PBEsol run on Ba4Au2CuAgAs4 (Imm2, No. 44) finished: density of states within about 0.4 eV of the Fermi level = 0.171 states/eV per atom, shear modulus (Hill average) = 33.41 GPa, Young's modulus (Hill average) = 84.02 GPa, highest zone-centre vibration of the computed cell = 193.7 cm⁻¹, energy of mixing from Ba2AuCuAs2 and Ba2AuAgAs2 in the P-6m2 structure = -2.344 meV/atom, Poisson's ratio (Hill average) = 0.257